Calculated properties

- InGaBi2 (space group R-3m), (11-20) surface, 6.4 Å film: WC surface energy 0.51 J/m2
- Nb1 S2 Se2 V1, freestanding sheet: DFT-PBE lattice constant a 3.378 Å, mean distance to the nearest neighbour 2.448 Å, height between the outermost atoms 3.162 Å, mean distance from V to its 6 nearest neighbours 2.464 Å, mean distance from Nb to its 6 nearest neighbours 2.529 Å
- ordered CuIn₀.₅Ga₀.₅O₂(101̄0) (space group P3̄m1), 8.2 Å film: MACE-MPA-0 (machine-learned potential) surface energy 0.57 J/m2
- Al1 As1 Ga2 Sb2(112̄0) (space group P3m1), 8.6 Å film: vdW-DF-cx calculated band gap 0.81 eV
- Al1 Mg1 Sc2 (space group Fm3̄m): DFT-PBEsol density of states within about 0.2 eV of the Fermi level 0.661 states/eV per atom, mean Fermi velocity 3.099 10⁵ m/s
- ordered Mg₀.₂₅Zn₀.₂₅Hg₀.₅Te (space group I4̄): DFT-PBE (remark: doubtful: it includes the strain energy of another functional's geometry) energy of mixing from MgZn3Te4 and MgHg3Te4 in the I-42m structure 1.669 meV/atom
- rock-salt magnesium monosulfide (space group Fm3̄m), neutral sulfur vacancy defect (Vac_S), 32-atom cell, Mg-rich: DFT-PBE (remark: doubtful: it includes the strain energy of another functional's geometry) formation energy 1.24 eV
- In1 N3 Si1 Zn1 (space group Cc): PET-OMat-S (machine-learned potential) formation energy -0.51 eV/atom
- CsCl-type CoSi (space group Pm-3m), (110) surface, 7.8 Å film: vdW-DF net magnetic moment 0.09 μB/atom
- CsCl-type LiAg(110) (space group Pm3̄m), 9.0 Å film: DFT (LDA) (remark: doubtful: it includes the strain energy of another functional's geometry) surface energy 0.79 J/m2
- ordered Sn₀.₅Ge₀.₅Se₀.₅S₀.₂₅Te₀.₂₅ (space group Pm): rev-vdW-DF2 density 5.574 g/cm³, mean distance to the nearest neighbour 2.653 Å, lattice constant a 4.640 Å, lattice constant b 4.027 Å, lattice constant c 11.17 Å, β of the conventional cell 90.42 °
- ordered GeS₀.₂₅Se₀.₇₅ (space group Pm), substitutional boron impurity at the germanium site (B_Ge) (site 3 of 4), 1 in 16: r2SCAN+rVV10 net spin moment of the cell 1 μB, largest spin moment on one atom 0.325 μB
- ordered InSe₀.₅S₀.₅ (space group R3m), substitutional arsenic impurity at the sulfur site (As_S) (site 2 of 2), 1 in 8: PBE+D3(BJ) calculated gap between filled and empty levels 0.000 eV
- Bi1 Ga2 Sb1 Te6 (space group P1): revPBE+D3 calculated widest gap near the Fermi level 0.281 eV, calculated gap between filled and empty levels 0.281 eV
- ordered ZnSn₀.₅Si₀.₅O₃ (space group R3): DFT-PBEsol mean electron effective mass 0.25 m_e
- Au3 Cu3 Sn2 (space group Amm2): DFT-PBEsol density of states within about 0.4 eV of the Fermi level 0.279 states/eV per atom
- ordered In₀.₅Al₀.₅P₀.₅As₀.₅(112̄0) (space group R3m), 8.1 Å film: PBE+D3(BJ) ionization energy 5.34 eV
- ordered ZnTe₀.₂₅Se₀.₅S₀.₂₅ (space group P4̄2m): DFT-PBEsol longitudinal speed of sound in a polycrystal 4.397 km/s, transverse speed of sound in a polycrystal 2.326 km/s, elastic Debye temperature 272.6 K
- Ge5Si (space group P3m1), Al substituting for Si, 1 in 4: PET-OMat-S (machine-learned potential) substitution energy 0.17 eV
- LaNbO4 (space group I41/a), (001) surface, 5.9 Å film: MACE-MPA-0 (machine-learned potential) surface energy 0.65 J/m2
- Al1 As2 In2 Sb1 (space group P3m1), substitutional silicon impurity at the antimony site (Si_Sb), under -1.6% of biaxial strain in the (0001) plane (on the ordered crystal's own axes), 1 in 4: DFT (LDA) calculated gap between filled and empty levels 0.000 eV
- Al1 In1 O4 Zn1 (space group Cm): SevenNet-l3i5 (machine-learned potential) volume 11.6 Å³/atom
- hexagonal trirubidium antimonide (space group P6₃/mmc): r2SCAN+D4 (remark: doubtful: it includes the strain energy of another functional's geometry) formation energy -0.49 eV/atom
- Hf1 Se1 Te1 (space group P3m1), freestanding sheet, 1 layer: DFT (LDA) density of states within about 0.2 eV of the Fermi level 0.235 states/eV per atom